{"compound": "Nb₉Te₁₆Se₂", "space_group": "Cm, #8", "system": "pair in the middle configuration", "method": "vdW-DF2", "remark": "doubtful: it includes the strain energy of another functional's geometry", "interaction energy of the pair (negative for attraction) [eV]": 0.156}
{"compound": "BaO(101̄0) slab", "space_group": "P6₃/mmc, #194", "system": "t_film = 11.7 Å", "lab value": "BaO (Fm-3m): ionisation energy = 5 eV (photoemission threshold)", "method": "vdW-DF2", "ionization energy [eV]": 3.3}
{"compound": "SnGeO₃", "space_group": "P2₁/c, #14", "system": "2D slab, 1L", "method": "r2SCAN+rVV10", "ionization energy [eV]": 6.1}
{"compound": "Nb₂MoCu", "space_group": "P4/mmm, #123", "system": "W incorporated on the Mo sublattice (W(Mo)), 1-in-8 replacement", "method": "r2SCAN", "density of states within about 0.4 eV of the Fermi level [states/eV per atom]": 0.734}
{"compound": "Rb₂AgNbSe₄(100) slab", "space_group": "Fddd, #70", "system": "t_film = 4.5 Å", "method": "SCAN+rVV10", "work function [eV]": 3.6}
{"compound": "Al₅AsSb₄", "space_group": "I4̄, #82", "system": "P incorporated on the Sb sublattice (P(Sb)), 1-in-16 replacement", "method": "HSE06", "calculated widest gap near the Fermi level [eV]": 1.758, "calculated gap between filled and empty levels [eV]": 1.758}
{"compound": "InSn(001) slab", "space_group": "Pmmn, #59", "system": "t_film = 6.7 Å", "method": "r2SCAN+SOC", "remark": "doubtful", "work function [eV]": 4.2}
{"compound": "TaWS₂Se₂", "space_group": "R3m, #160", "system": "Br incorporated on the Se sublattice (Br(Se)) (next to 3 W), 1-in-8 replacement", "method": "r2SCAN", "remark": "doubtful: it includes the strain energy of another functional's geometry", "substitution energy [eV]": 1.0}
{"compound": "beta′-TiCu₄(100) slab", "system": "t_film = 5.8 Å", "method": "r2SCAN", "work function [eV]": 4.5}
{"compound": "AlIn₄NAs₃Sb", "space_group": "Cm, #8", "method": "r2SCAN", "formation energy [eV/atom]": -0.2}
{"compound": "CrSi(001) slab", "space_group": "P4/nmm, #129", "system": "t_film = 10.3 Å", "method": "SCAN+rVV10", "remark": "doubtful: it includes the strain energy of another functional's geometry", "surface energy [J/m2]": 3.2}
{"compound": "Ta₁₀Nb", "system": "(001)-oriented film, around 7 Å thick, {510} surface in the parent cubic setting, substitutional W on the outermost Ta sites", "method": "HSE06", "calculated band gap [eV]": 0.0}